At the transition-state theory with Eckart tunneling on CCSD(T)//ωB97X-D3(BJ) level, the reaction SiH3N(CH3)2(g) + SiH4(g) → CH3N(CH3)SiH2SiH3(g) + H2(g) (remark: not checked against measurements) shows a log10 k_HPL at 100 °C (k in cm³/molecule/s) of -47.3, a log10 k_HPL at 200 °C (k in cm³/molecule/s) of -40.3, a log10 k_HPL at 300 °C (k in cm³/molecule/s) of -35.6 and a log10 k_HPL at 400 °C (k in cm³/molecule/s) of -32.3.

At the transition-state theory on r2SCAN+rVV10 level, the reaction OH* + AcOH → OAc* + H2O (AcOH = acetic acid) on Cu2O(100) with a bridging OH density of 5.6 nm⁻², as a model of the native oxide on Cu (1.43 nm² cell, gas at 10 Pa) (remark: this method missed its lab check on sticking probabilities) shows an Arrhenius activation energy referenced to the adsorbed state at 250 °C of 0.44 eV, a log10 A (s⁻¹), reaction from the adsorbed state, 250 °C of 12.5, a log10 of the surface reaction rate constant relative to the adsorbed state, k in s⁻¹, T = 250 °C of 8.3, a lg(k_rev/s⁻¹), T = 250 °C of 11.4 and a log10 of the reactive uptake coefficient at 250 °C of -0.9.

At the CCSD(T)//PBE0-D3(BJ) level, the gas-phase reaction SnH3Me → SnH2 + CH4 (remark: not checked against measurements) shows a reaction enthalpy at 298 K of 51.1 kJ/mol.

According to scalar-relativistic r2SCAN, a free pair of neutral sulfur and cesium atoms (lowest electronic state found, spin-unrestricted) has a S² expectation value at an internuclear distance of 2 Å of 0.76, a S² expectation value at an internuclear distance of 2.2 Å of 0.76 and a S² expectation value at an internuclear distance of 2.4 Å of 0.76.

At the r2SCAN level, the chlorine–vacancy pair moving on the oxygen sublattice in bixbyite Y2O3 (path: the lowest for long-range travel, charge +3) (remark: a rival form or path lies close; not checked against measurements) shows a pressure derivative of the migration barrier, dE_m/dP of 5.4 Å3, a rate of change of the diffusion barrier with equibiaxial tensile strain in the (001) plane, lowest value over orientations of -149 meV/%, a strain derivative of the migration barrier for biaxial strain in the (001) plane (tensile positive), maximum over orientations of 44 meV/%, a smallest signed change in migration barrier per unit tensile strain over all orientations, uniaxial stress along [110] of -107 meV/% and a highest change in migration barrier per unit tensile strain over all orientations, uniaxial stress along [110] of 21 meV/%.

At the PBEsol level, SrAg5 intermetallic in P6/mmm (r2SCAN structure) shows a mean Fermi velocity vF of 9.69 ×10⁵ m/s.

According to r2SCAN+rVV10, a pseudomorphic Pt film on Pd(100) (3 monolayers) (remark: the slab's magnetism may be an artefact) has a work function of 5.82 eV, a shortest adlayer–Pd(substrate) interatomic distance, first adlayer of 2.77 angstrom, a q_Bader per atom (first layer) of -0.06 e, an absolute Hirshfeld spin moment per atom of the top layer of 0.22 μ_B and a d-band centre of the outermost atomic layer, referenced to the Fermi energy of -2.29 eV.

At the RPBE ΔSCF on r2SCAN+rVV10 geometries level, a surface Rh atom (bonded to 9 Rh, and to C and Ga of the adsorbate; 0.2 Å above the adsorbate-free surface's top heavy atom) beside reacted GaEt3 (split into C2H5Ga (on Rh) and 2 × C2H5 (on Rh)) on bare Rh(111) (coverage 1.01 per nm²) (remark: its lab check passed, but had no case like this; other products may be lower) shows a Rh 3d5/2 core-level binding energy relative to EF (calibrated against one experimental peak) of 307.10 eV and a Rh 3d5/2 core-level shift with respect to the substrate line of -0.11 eV.

According to r2SCAN+rVV10, ZrO2 in the tetragonal P42/nmc phase (clamped to the polar phase's (101) plane at -2% biaxial strain, in its own lowest orientation) has a volumetric mass density of 6.202 g cm⁻³ and an effective infrared-active mode frequency of 243 1/cm.

According to ωB97M-V//PBE0-D3(BJ), the gas-phase reaction AlH2(iPr-amd) → AlH2(CH3) + CH3CH(CH3)NC(CH3)NCHCH3 (iPr-amd: N,N'-diisopropylacetamidinate) (remark: this method missed its lab check) has a reaction enthalpy at 298 K of 270.8 kJ/mol.

At the LAK on r2SCAN geometries level, an O atom (bonded to 2 In and 1 Ga; 3.98 Å from the defect) at an O vacancy holding one H (charge -1; as H on metal; the missing O was bonded to 2 In and 1 Ga; nearest metals In at 1.7 Å, In at 1.8 Å, In at 2.1 Å, In at 3.0 Å and In at 3.6 Å) in In-Ga-Zn oxide (amorphous, 4:1:1 metal atomic ratio) (remark: such values missed their lab check; a learned potential made the glass; it may ionize in a larger cell; metals trap two of the electrons, and in HSE06 such forms are almost never as stable as charge +1) shows a NQCC C_Q for ¹⁷O of 4.55 MHz.

At the r2SCAN level, an O atom (bonded to 1 In and 2 Ga; 2.75 Å from the defect) at an O vacancy (charge +2; the missing O was bonded to 1 In and 3 Ga; nearest metals Ga at 2.2 Å, In at 2.3 Å, Ga at 2.5 Å, Ga at 2.6 Å and Ga at 3.0 Å) in In-Ga-Zn oxide (amorphous, 1:3:2 metal atomic ratio) (remark: such values missed their lab check; a learned potential made the glass) shows a NQCC C_Q for ¹⁷O of 5.03 MHz and an asymmetry parameter η of the electric field gradient tensor of 0.05.